First-principles data

Formula  System  Functional  Result
fourth transition state in the aqueous cleavage of the Ti-N bond of TiF3-NHTi(OH)3 (a cluster model of the oxidised surface of a nitride of Ti) by HO2⁻ (keeping its O-O bond)  3 further explicit waters, etchant at 1 mol/L, a path on which the metal first binds the new group; at this point: Ti-N breaks  ωB97M-V/SMD//B3LYP-D4  Ti–N(leaving group) Wiberg bond index 0.06; q_IAO(central Ti) 1.54 e; IAO atomic charge on the departing N atom -0.92 e
the first transition state in the aqueous cleavage of the Ti-N bond of TiF3-NHTi(OH)3 (a cluster model of the oxidised surface of a nitride of Ti) by F⁻  3 further explicit waters, etchant at 1 mol/L, a path on which the metal first binds the new group; at this point: Ti-F forms  ωB97M-V/SMD//B3LYP-D4  Ti–N(leaving group) Wiberg bond index 0.42; q_IAO(central Ti) 1.60 e; IAO atomic charge on the departing N atom -0.94 e; forming-bond Ti–F Wiberg index 0.07
second transition state in the aqueous cleavage of the Ti-N bond of Ti(OH)3-NHTi(OH)3 (a cluster model of the oxidised surface of a nitride of Ti) by HF2⁻  3 further explicit waters, etchant at 1 mol/L, a path on which the metal first binds the new group; at this point: Ti-F forms  ωB97M-V/SMD//B3LYP-D4  Ti–N(leaving group) Wiberg bond index 0.40; forming-bond Ti–F Wiberg index 0.06